Computed values

| crystal | space group | case | theory | remark | result |
|---|---|---|---|---|---|
| bare Cu(111) | - | reaction HfCp(NMe2)3 → Hf(C5H5)(NMe2)2* + NMe2* (HfCp(NMe2)3 = (cyclopentadienyl)tris(dimethylamido)hafnium) at a full inhibitor layer of acetic acid (bound by AcOH → C2H3O2* + ½ H2; 6.7 per nm²), less one molecule per cell,, 1.48 nm² cell, gas at 10 Pa | transition-state theory on rev-vdW-DF2//r2SCAN+rVV10 | not checked against measurements; a surface atom is drawn up, over an unknown barrier; from a constrained structure, not a true saddle; the inhibitors move aside, over an unknown barrier; with estimated vibrations | log k (base 10, k in s⁻¹) for the surface reaction from the adsorbed state at 250 °C -2.2 |
| gaseous RhH(SiH3)(acac)(CO) | - | acac: acetylacetonate | ωB97X-D3(BJ) | - | dipole moment 2.94 D |
| H atom elimination from CF$_{3}$CHO upon gas-phase electron capture to leave the CF$_{3}$CO⁻ anion | - | parent molecule: trifluoroacetaldehyde | ωB97M-V//ωB97X-D3(BJ) | not checked against measurements | thermodynamic threshold energy at 0 K 2.29 eV |
| unmodified cobalt (0001) | - | ordered monolayer of the amine C6H7N (R-NH2 → RNH2*, R = phenyl), grafting density 3.81 molecules/nm², 2 per simulation cell | optB88-vdW on rev-vdW-DF2 geometries | not checked against measurements | per-molecule reaction energy ΔE$_{r}$ (from the uncoated surface and gaseous reactant, ΔE$_{r}$ < 0 favorable) -1.19 eV |
| 3R-MoS2 | R3m | Zn on Mo's site | HSE | - | no-phonon line energy for hole trapping by the defect in charge state -2 0.85 eV; structural relaxation energy after a defect of charge -2 captures a hole 0.08 eV; emission peak energy for radiative hole capture in charge state -2 0.77 eV; PL band width W(300 K) for hole capture by the -2 state 0.15 eV |
| amorphous In-Ga-Zn-O (In:Ga:Zn = 1:2:1) | - | O atom (bonded to 1 In and 2 Ga; 3.59 Å from the defect) at interstitial H (charge +1; as a hydroxyl; nearest metals Zn at 2.4 Å, Ga at 2.4 Å, In at 2.4 Å, Ga at 2.8 Å and In at 2.8 Å) | r²SCAN | not checked against measurements; a learned potential made the glass; without the cell's charged background, about 0.2 eV higher per unit of positive charge; with the core hole its sign may differ | initial-state chemical shift of the O 1s binding energy from its mean in the defect-free film 0.10 eV; initial-state O 1s core-level shift (CLS) from the same atom's binding energy in the pristine structure 0.29 eV |
| CuAu-ordered Ga$_{0.5}$Al$_{0.5}$As | #115 | interstitial hydrogen, ordered structure, atoms exchanged with the bulk elements | HSE | a lower state may be missing; not checked against measurements | defect formation energy at mid-gap 1.39 eV; most stable charge state with the Fermi level at midgap -1 e; formation energy (charge +1, Fermi level at VBM) 0.51 eV; formation energy (charge -1, Fermi level at VBM) 2.32 eV |
| gas-phase DEA reaction AsF$_{2}$Br + e⁻ → AsFBr + F⁻ | - | - | CCSD(T)//ωB97X-D3(BJ) | not checked against measurements | thermodynamic threshold energy at 0 K 1.39 eV |
| Nb$_{2}$PdS$_{6}$ | #12 | r²SCAN geometry, b < c < a setting | r2SCAN + SOC | without dispersion, so weakly bound layers or chains may lie too far apart; it has a gap, or nearly one, in some functional, so may be no metal | average carrier speed at the Fermi level 3.77 ×10⁵ m/s |
| Al2Ca | Fd-3m | interstitial Al | r2SCAN + transition-state theory with r2SCAN vibrations | this method missed its lab check on diffusion in compounds | log10 D$_{d}$ (D$_{d}$ in cm²/s, diffusivity of the defect itself, T = 300 °C) -4.0 |
| reaction 2 MoOCl4(g) + 14/3 SiH3Cl(g) → MoSi2(s) + MoO2Cl2(g) + 8/3 SiCl4(g) + 7 H2(g) | - | - | ωB97M(2) with measured sublimation enthalpies and rev-vdW-DF2's formation energy of the solid | the same calculation in ωB97M-V missed its lab check | enthalpy change of the reaction at 298 K -7.29 eV |
| gas-phase oxygen transfer Ru(chd)(CO)2 + N2O → RuO(chd)(CO)2 + N2 | - | chd: 1,3-cyclohexadiene | ωB97M-V//ωB97X-D3(BJ) | this method missed its lab check on transition metals' reaction enthalpies; a species has a lower, rearranged form | molar reaction enthalpy Δ$_{r}$H at T = 298 K -112.6 kJ/mol; reaction free energy ΔG at 100 °C and 1 bar -115.0 kJ/mol; reaction free energy ΔG at 200 °C and 1 bar -115.7 kJ/mol; reaction free energy ΔG at 300 °C and 1 bar -116.5 kJ/mol; reaction free energy ΔG at 400 °C and 1 bar -117.4 kJ/mol |
| a-SiCN:H with 39 at.% H (modeled as Si$_{36}$N$_{22}$C$_{28}$H$_{54}$) | - | reaction Si-N + H2O → Si-OH + H-N of one molecule with one Si-N bond, scission of a representative 1.72 Å bond, with 4 N around the attacked silicon and 3 Si around the leaving nitrogen, whose other bonds lie 120° and 127° from it | PBE0-D3(BJ) on r2SCAN+rVV10 geometries | not checked against measurements; the glass is a bond-switching model | initial-state energy (molecule next to the bond) referenced to the free gas and the bare glass -0.34 eV |
| HfOsSi | #189 | relaxed using the r2SCAN functional | GGA-PBEsol | - | average carrier speed at the Fermi level 5.37 ×10⁵ m/s |
| amorphous In-Ga-Zn-O (In:Ga:Zn = 4:1:1) | - | O atom (bonded to 2 In, 1 Ga and 1 Zn at 1.95 to 2.15 Å), no defects, quench #4 | r2SCAN with semicore states | such values missed their lab check; a learned potential made the glass | NQCC C_Q for ¹⁷O 2.21 MHz |
| dried amorphous SiO2, with strained, exposed Si and 1.4 free OH per nm² | - | C atom (in C2H5O; bonded to 2 H, O and C) of reacted Si(OEt)4 (split into C6H15O3Si (on O) and C2H5O (on Si)), coverage 0.69 per nm² | r2SCAN ΔSCF on r2SCAN+rVV10 geometries | its lab check passed, but had no case like this; one small patch, and a learned potential made the glass; the surface is metastable, as it has a lower form; other products may be lower | C 1s core ionization energy (relative to the vacuum level of the surface with no adsorbate, calibrated using one experimental peak) 292.23 eV |
| MoOBr$_{3}$ adsorbed on the Si-terminated Mo$_{3}$Si(110) surface | - | - | rev-vdW-DF2 | some starts fell apart, so it may be short-lived | d(Mo_ads–Si_surf), shortest 2.47 Å; shortest Mo_ads–Mo_surf distance 2.65 Å; d(Br_ads–Si_surf), shortest 2.58 Å; d(Br_ads–Mo_surf), shortest 2.73 Å; d(O_ads–Si_surf), shortest 1.73 Å; d(O_ads–Mo_surf), shortest 2.16 Å |
| a-Ga-Zn-O (cation ratio Ga:Zn = 5:1) | - | Ga atom (neighbours O at 1.85, 1.88 and 1.90 Å; nearest metal Ga at 2.97 Å; 1.68 Å from the defect) with the most spin in its sphere at an O vacancy (charge +1; the missing O was bonded to 3 Ga; nearest metals Ga at 1.7 Å, Ga at 1.8 Å, Ga at 2.3 Å, Ga at 3.4 Å and Ga at 3.4 Å) | LAK on r2SCAN geometries | a learned potential made the glass; this form is never the stable one in HSE06 | s-projected atomic spin population (PAW sphere) 0.108 electrons; p contribution to the atom's net spin in its projector augmented-wave (PAW) sphere 0.104 electrons; net spin of d character in the atom's projector augmented-wave sphere 0.010 electrons |
| substitutional defect P_Mo in an unsupported 2H-MoTe$_{2}$ sheet one monolayer thick | - | - | r2SCAN+rVV10 | such values missed their lab check | ε(+/0) − E$_{v}$ 0.06 eV; E$_{c}$ − ε(+/0) 1.12 eV; (+1/0) charge transition level relative to the vacuum level -5.02 eV; ε(0/−) − E$_{v}$ 0.71 eV; E$_{c}$ − ε(0/−) 0.46 eV; (0/-1) charge transition level relative to the vacuum level -4.36 eV |
| Pt(111) with one top-layer Pt atom replaced by W | - | - | rev-vdW-DF2 | this method missed its lab check on pure metals | substitution energy of W for Pt relative to bulk W and bulk Pt -0.84 eV |
| isolated S⁰–Ti⁰ atom pair | - | lowest electronic state found, relative to the separated-atom limit | scalar-relativistic r2SCAN | not checked against measurements | pair potential V(r) at r = 0.45 Å 1040.9 eV; pair potential V(r) at r = 0.5 Å 780.2 eV; pair potential V(r) at r = 0.6 Å 467.0 eV; pair potential V(r) at r = 0.7 Å 298.2 eV |
| Nd-doped wurtzite AlN with Nd on 33.3% of cation sites | - | zero external stress, random alloy modelled by one Al$_{32}$Nd$_{16}$N$_{48}$ SQS | r²SCAN | the same calculation in r2SCAN+rVV10 missed its lab check | thickness-extensional coupling factor squared, k_t² 5.8 % |
| zinc-blende ZnS | #216 | chlorine–vacancy complex (Cl$_{\mathrm{S}}$–v$_{\mathrm{S}}$), at the global minimum of its migration energy profile | GGA-PBEsol | a rival form or path lies close; not checked against measurements | defect relaxation volume in charge state +1 at E$_{F}$ = E$_{VBM}$ -9.3 Å3; relaxation volume (charge state +1, electron reservoir at the CBM) -0.6 Å3 |
| free-standing HfO$_{2}$ slab (parent phase: polar orthorhombic Pca21, orientation: (101), cation layers: 4) | - | c as the polar axis, unpassivated | r2SCAN+rVV10 | not checked against measurements | average M–O_2c bond length on the negative polar face 1.99 Å; average Bader charge of 2-fold cation-coordinated oxygen at the negatively polarized surface -1.25 e; average M–O_3c bond length on the negative polar face 2.11 Å; average Bader charge of 3-fold cation-coordinated oxygen at the negatively polarized surface -1.30 e |